First-principles data

formula & space group & case & functional & remark & result \\
\hline
non-crystalline In-Ga oxide of metal composition In:Ga = 1:2 & - & Ga atom (neighbours O at 1.92, 1.94, 2.00 and 2.01 Å; H at 1.56 Å; nearest metal Ga at 2.89 Å; 1.56 Å from the defect) at interstitial H (charge -1; as H on metal; nearest metals Ga at 1.6 Å, In at 2.5 Å, Ga at 2.7 Å, Ga at 2.8 Å and In at 3.5 Å) & HSE06 on r2SCAN geometries & such values missed their lab check; a learned potential made the glass; usually not the lowest form at this charge; includes a lasting rearrangement of the glass & nuclear quadrupole coupling constant C_Q of ⁷¹Ga -13.5 MHz; quadrupolar asymmetry 0.61 \\
interstitial O near the interface of HfO2/SiO2 on Si(110) & - & 0.7 Å into the amorphous SiO2 from interface 1, the upper (110) face of Si against SiO2, bonded to 2 Si at charge 0, bonded to 2 Si at charge -2 & TASK & one site in one model; its rebonding leaves an atom further out short of a bond; the defect moves or rebonds away from this site; its depth differs with its charge; the same calculation in HSE06 missed its lab check & U_eff (q = -1) -3.07 eV \\
rock salt MgO & - & $\mathrm{V_{O}}$–$\mathrm{Li_{Mg}}$ complex, charge 0, spin 1/2, about C4v symmetry, nucleus: Mg with 5 O at 2.03 to 2.09 Å, with the most spin & HSE06 & the isotropic part lacks core polarization & ²⁵Mg principal hyperfine coupling constant of smallest magnitude -14.5 MHz; intermediate-magnitude principal value of the ²⁵Mg hyperfine tensor -14.5 MHz; largest-magnitude principal value of the ²⁵Mg hyperfine tensor -19.8 MHz \\
clean (0001) surface of hexagonal La$_2$O$_3$ & - & Hf atom (bonded to 4 Cl, and to O of the surface) of intact adsorbed HfCl4, at a coverage of 0.83/nm² & r2SCAN on r2SCAN+rVV10 geometries & a little less sure, as it converged slowly & Bader charge of Hf with the core hole (hole charge included) 2.43 e; change in adsorbate Bader electron population from the ground state to the core-hole state (overestimates electron transfer) 0.32 \\
SiClCH3 adsorbate on the Co/Si-terminated CoSi2(110) facet & - & - & RPBE//rev-vdW-DF2 & the same calculation in rev-vdW-DF2 missed its lab check & E$_f$ (vs. CH$_4$(g), SiH$_4$(g), HCl(g), H$_2$(g)) -0.60 eV \\
gaseous MgCp(NCO) & - & name: (cyclopentadienyl)(isocyanato)magnesium & binary-encounter-Bethe (BEB) theory on Hartree-Fock orbitals with an ωB97M-V threshold & this method missed its lab check & maximum total electron-impact ionization cross section 16.5 Å² \\
non-crystalline Ga-Zn oxide of metal composition Ga:Zn = 1:2 & - & O atom (neighbours Ga at 1.83 Å (which has 4 O), Ga at 1.83 Å (4 O), Zn at 2.00 Å (5 O)), quenched, defect-free, sample ID 4, 1 eV broadening applied, energy calibrant: measured ZnO peak & r2SCAN with a full core hole & not checked against measurements; a learned potential made the glass & σ$_{peak}$ (O K-edge absorption, 1st of 2 peaks) 1.21 Mb; O K-edge XANES peak height (absolute cross section, 2nd of 2 peaks) 0.51 Mb \\
rutile GeO$_2$ & P4$_2$/mnm & $\mathrm{H_{i}}$–$\mathrm{V_{O}}$ complex, charge +1, C2v symmetry, atom: the defect's H, with 3 Ge as neighbours & r²SCAN & the H fills the vacancy & Einstein wavenumber ν̃_E in the stiffest direction with the remaining atoms held fixed 1272 cm^-1; single-atom vibrational frequency along the axis of intermediate stiffness with all other atoms frozen 936 cm^-1; Einstein-oscillator wavenumber ν̃_E for one atom vibrating along its axis of smallest force constant in an otherwise rigid lattice 921 cm^-1 \\
Si–Si bond cleavage by aqueous NH$_2$O⁻ at the (100)-like SiF$_2$-Si edge site of the H-terminated Si10 cage cluster & - & microsolvated by 3 extra waters, 1 mol/L etchant, associative route & PBE0-D3(BJ)/SMD//B3LYP-D4 & this method missed its lab check & Gibbs energy ΔG of the post-reactive complex relative to the reactants at infinite separation (25 °C) -113.3 kJ mol⁻¹ \\
gas-phase HCl addition to Ta((CH$_3$)$_3$CN)(N(CH$_3$)$_2$)3 forming Ta((CH$_3$)$_3$CNH)(N(CH$_3$)$_2$)3Cl & - & - & PW6B95-D3(BJ)//ωB97X-D3(BJ) & not checked against measurements & ΔH$_r$(T = 298 K) -145.2 kJ mol⁻¹ \\
α-AlF3(01-12) at its sixfold site & - & reaction Al* + 3 F* + en(g) → Al vacancy + AlF3(en)(g) (en = ethylenediamine) at a top Al atom (originally bonded to 6 F), 1.92 nm² cell & ωB97M-V//r2SCAN+rVV10 & not checked against measurements & energy change of the overall reaction per etched atom 3.42 eV \\
Sn(N(CH$_3$)$_2$)4 + CH$_3$ → Sn(CH$_3$NCH$_2$)(N(CH$_3$)$_2$)3 + CH$_4$ (gas-phase abstraction) & - & - & ωB97X-D3(BJ) & - & entropy of activation at 298 K with respect to the free reactants (doublet channel, 1 bar standard state) -126.6 J/(mol K); ΔE$_{ZPE}$ (doublet TS minus separated reactants) -1.2 kJ mol⁻¹ \\
In at the Σ9 (111)/(-1-15)[1-10] asymmetric tilt grain boundary in fcc Cu & - & substituting for Cu 1.0 Å from the boundary plane, one solute atom per 1.00 nm² & r²SCAN & this method missed its lab check & segregation energy from substitutional solution in bulk copper (negative when the solute is bound) -0.48 eV \\
initially bare Al(110), then modified (added O: 4.4 per nm²) & - & recoil ejection of AlO from the surface, kick along the outward normal to the group AlO as a whole with ligands that it shared with its neighbours, which has 1 Al-Al, 3 Al-O and 1 O-Al bonds to the surface and whose Al lies 0.94 Å below the highest atom, 0.90 nm² cell at 0 K, one trajectory after a recoil of 11.85 eV, the departing fragment being the kicked atoms with any ligands that hung on them, less any that have broken away & r2SCAN molecular dynamics & - & force pulling the departing fragment back at t = 108.25 fs 1.64 eV/Å; force pulling the departing fragment back at t = 178.38 fs -4.97 eV/Å; force pulling the departing fragment back at t = 206.05 fs 1.84 eV/Å; force pulling the departing fragment back at t = 235.59 fs -6.24 eV/Å; force pulling the departing fragment back at t = 259.22 fs 3.51 eV/Å \\
hydroxylated monoclinic HfO2(001), with 7.6 bridging OH per nm² & - & reaction O-H* + O-GaMe2* → (O)2GaMe* + CH4 (later ligand exchange; following O-H* + GaMe3 → O-GaMe2* + CH4; the grafted Ga is bonded to two O of the surface), 1.06 nm² cell & r2SCAN+rVV10 & - & energy of the slab's highest occupied state with respect to vacuum prior to reaction -6.45 eV; vacuum-referenced LUMO level of the slab prior to the reaction -2.32 eV \\
clean adatom-covered Ge(111)-(2×2) surface & - & reaction H2Se(g) → SeH* + H* (dissociative adsorption; SeH goes to the Ge adatom and H to the Ge rest atom) at an adatom and the nearest rest atom (bare Ge and bare Ge), 1.66 nm² surface cell & rev-vdW-DF2//r2SCAN+rVV10 & not checked against measurements & adsorption energy before reaction, E(adsorbed) − E(separated) -0.31 eV; E$_{rxn}$ (product vs. separated reactants) -1.04 eV \\
α-quartz SiO2(0001) with 9.7 F per nm² & - & etch step (*O)2SiF2 + HF(g) + H2O(g) → (*O)SiF3 + *OH + H2O(g) (HF breaking the Si-O back bond, with H2O as the proton's relay), 1.44 nm² cell & r2SCAN+rVV10 & not checked against measurements; a state may be no true minimum & E(separated products) − E(separated reactants) -0.06 eV \\
amorphous InGaZnO$_4$ with a low mass density of 5.24 g cm⁻³ & - & Ga atom (bonded to 5 O; to 4 O without the defect; 3.21 Å from the defect) at an O vacancy (charge +2; the missing O was bonded to 1 In and 2 Ga; nearest metals Ga at 2.0 Å, In at 2.6 Å, Zn at 2.8 Å, Ga at 2.8 Å and Ga at 3.2 Å) & r²SCAN & such values missed their lab check; a learned potential made the glass; includes a lasting rearrangement of the glass & nuclear quadrupole coupling constant C_Q of ⁷¹Ga -13.8 MHz; quadrupolar asymmetry 0.31 \\
an O vacancy with 2 N in place of 2 O beside it near the interface of amorphous HfO2 on amorphous In2O3 & - & 2.0 Å into the amorphous HfO2 from interface 1 & r²SCAN & one site in one model; one charge is only metastable; a nearby site is lower; a lower state of another sort isn't counted; includes a wider rearrangement of the stack; an unsure charge correction; the same calculation in HSE06 missed its lab check & Fermi level above the amorphous In$_2$O$_3$ VBM at which charge states +5 and +4 have equal formation energy 1.26 eV \\
aqueous cleavage of the Si-O bond of Si(OH)3-OGe(OH)3 (a cluster model of SiGe's oxide) by HF with H3PO4 & - & 3 additional explicit water molecules, 1 M preassociated etchant, associative pathway & ωB97M-V/SMD//B3LYP-D4 & this method missed its lab check; the change with temperature is unreliable & activation free energy at 80 °C (largest rise from the reactants or any earlier minimum) 73.6 kJ mol⁻¹; common logarithm of the transition-state theory (TST) rate per bond per second with 1 molar pre-associated etchant at 80 °C 2.0; activation free energy at 160 °C (largest rise from the reactants or any earlier minimum) 94.5 kJ mol⁻¹; common logarithm of the transition-state theory (TST) rate per bond per second with 1 molar pre-associated etchant at 160 °C 1.6 \\
amorphous indium gallium zinc oxide with an atomic ratio of In:Ga:Zn = 2:1:1 & - & Ga atom (bonded to 4 O; 3.53 Å from the defect) at an O vacancy with one H 2.1 Å away (charge -1; as H on metal; the missing O was bonded to 2 Ga and 1 Zn; the metals nearest to the vacant site are Ga at 1.6 Å, Zn at 1.9 Å, Ga at 1.9 Å, Ga at 2.7 Å and Zn at 3.4 Å) & LAK on r2SCAN geometries & such values missed their lab check; a learned potential made the glass; it may ionize in a larger cell; metals trap two of the electrons, and in HSE06 such forms are almost never as stable as charge +1; the sign means little, as η is near 1 & nuclear quadrupole coupling constant C_Q of ⁷¹Ga -4.7 MHz \\
hydroxylated (001) surface of anatase TiO$_2$ with 4.7 terminal OH groups per nm² & - & surface O atom (bonded to Ti, and to Ti of the adsorbate; 0.4 Å below the adsorbate-free surface's top heavy atom) beside the adsorbed product of the step O-H* + TiI4 → O-TiI3* + HI, at a coverage of 0.78/nm² & r2SCAN ΔSCF on r2SCAN+rVV10 geometries & its lab check passed, but had no case like this; the real surface's full reconstruction is left out; the product may have lower forms & O 1s core ionization energy (relative to the vacuum level of the surface with no adsorbate, calibrated using one experimental peak) 535.55 eV; binding energy offset of the oxygen 1s photoemission peak from the substrate's own peak -0.10 eV; initial-state component of the O 1s binding energy shift with respect to the substrate line -0.14 eV; core-hole screening contribution to the O 1s BE shift relative to the substrate signal 0.04 eV \\
Ti$_5$Si$_3$ & P6$_3$/mcm & Be diffusion by exchange with a vacancy, substitutional on the Ti site, paired with a Ti vacancy, chemical potentials limited by the elemental phases or spontaneous vacancy formation, competing compounds neglected & RPBE on r2SCAN geometries & the same calculation in r2SCAN missed its lab check; an upper bound; diffusion in real samples may be far faster & activation energy for diffusion including vacancy formation in the titanium-rich limit 4.94 eV; activation energy for diffusion including vacancy formation in the silicon-rich limit 3.74 eV \\
TiAl & P4/mmm & isolated 2.95 nm thick (110) slab, hkl of the four-atom cell, 21 atomic planes, Al/Al terminations, at 300 K, transport direction [1$\bar{1}$0] & RPBE on rescaled r2SCAN geometries & not checked against measurements; functionals differ widely on its moments & ballistic conductance per unit width 26.9 G₀/nm; Sharvin conductance per unit cross section G$_{Sh}$/A 0.698 ×10¹⁵ S/m²; (G$_{bal}$/A)/(G$_{bal}$/A)_bulk 0.828; fraction of bulk conductivity at the same constant scattering time 0.735 \\
non-crystalline In-Zn oxide of metal composition In:Zn = 2:1 & - & Zn atom (bonded to 4 O; 3.11 Å from the defect) at an O vacancy (charge 0; the missing O was bonded to 3 In; nearest metals In at 1.6 Å, In at 2.0 Å, In at 2.4 Å, Zn at 3.1 Å and In at 3.5 Å) & r²SCAN & such values missed their lab check; a learned potential made the glass; the sign means little, as η is near 1 & zinc-67 quadrupolar coupling C_Q 17.1 MHz; quadrupolar asymmetry 0.93 \\
the aqueous cleavage of the Si-O bond of SiF3-OSiH3 (a cluster model of SiO2) by H2O2 (keeping its O-O bond) & - & 3 further explicit waters, etchant at 1 mol/L, associative path & PBE0-D3(BJ)/SMD//B3LYP-D4 & this method missed its lab check & Gibbs energy change ΔG for forming the prereaction complex from the separated reactants at 25 °C 33.4 kJ mol⁻¹; ΔG of TS1 for Si-O bond formation at 25 °C with respect to the separate reactants 39.7 kJ mol⁻¹; ΔG of the first intermediate (adduct) vs. separated reactants at 25 °C 18.7 kJ mol⁻¹; Gibbs free energy of the second transition state (H transfer) relative to the separated reactants at 25 °C 29.7 kJ mol⁻¹; ΔG of the second intermediate vs. separated reactants (adduct, 25 °C) 20.0 kJ mol⁻¹; relative Gibbs energy of TS3 at 25 °C (Si-O bond formation and H transfer, separated reactants = 0) 62.0 kJ mol⁻¹ \\
TeO$_2$ with an amorphous structure & - & reaction Te-O + NH3 → Te-NH2 + H-O of one molecule with one Te-O bond, one typical bond, r = 2.03 Å, θ(Te–O–Te) = 123°, nearest neighbors of attacked Te: 4 O, of leaving O: 2 Te & r2SCAN on r2SCAN+rVV10 geometries & barely checked against measurements; a learned potential made the glass; other bonds change too; probably about 0.2 eV too low, to judge by coupled cluster on molecules; includes the molecule's move from another atom, where it may react more easily; the attacked bond doesn't fully break & energy barrier relative to the most stable pre-reaction complex at the bond 2.40 eV \\
amorphous In-Ga-Zn oxide (In:Ga:Zn = 3:1:1) & - & O atom (bonded to 2 In and 1 Ga; 3.46 Å from the defect) at interstitial H (charge -1; as a hydroxyl; nearest metals Ga at 2.4 Å, Ga at 2.4 Å, In at 3.0 Å, In at 3.0 Å and Zn at 3.3 Å) & r²SCAN & such values missed their lab check; a learned potential made the glass; metals trap two of the electrons, and in HSE06 such forms are almost never as stable as charge +1; includes a lasting rearrangement of the glass & C_Q(¹⁷O) 2.62 MHz; quadrupolar asymmetry 0.42 \\
aqueous conversion of [Mg(C5H7O2)(OH)(H2O)3] (octahedral, singlet, ligand bound by 2 carbonyl O) to [Mg(C5H7O2)(OH)(H2O)] (tetrahedral, singlet, ligand bound by 2 carbonyl O) & - & balanced by liquid water; ligand, in any protonation state: acetylacetonate & r2SCAN-D4/SMD//B3LYP-D4 with no outer waters & not checked against measurements & standard Gibbs free energy change at 25 °C 18.8 kJ mol⁻¹ \\
monoclinic ZrO2 & P21/c & Rh on Zr's site, charge 0, spin 1/2, about C1 symmetry, nucleus: O with 1 Rh at 1.96 Å and 2 Zr at 2.07 to 2.10 Å, 1.96 Å from the atom with the most spin & DD-PBE0 on HSE06 geometries & - & a$_{iso}$(¹⁷O) -0.10 MHz; axial component of the ¹⁷O hyperfine tensor, (A∥ − A$_{iso}$)/2 1.94 MHz; ¹⁷O NQCC -6.49 MHz; local spin population from Voronoi analysis -0.016 electrons \\
glassy Ga$_2$O$_3$ & - & O atom (bonded to 3 Ga; 2.92 Å from the defect) at an O vacancy with one H 2.9 Å away (charge -1; as H on metal; the missing O was bonded to 3 Ga; the metals nearest to the vacant site are Ga at 1.3 Å, Ga at 1.6 Å, Ga at 2.6 Å, Ga at 3.5 Å and Ga at 3.5 Å) & LAK on r2SCAN geometries & such values missed their lab check; a learned potential made the glass; metals trap two of the electrons & C_Q(¹⁷O) 6.19 MHz \\
the gas-phase ligand exchange ReF6 + AlI3 → ReF5I + AlFI2 & - & - & ωB97M-V//ωB97X-D3(BJ) & not checked against measurements; strong spin-orbit coupling is left out & transition-state enthalpy at 298 K relative to the separated reactants, doublet path, step 1 of 2 3.7 kJ mol⁻¹ \\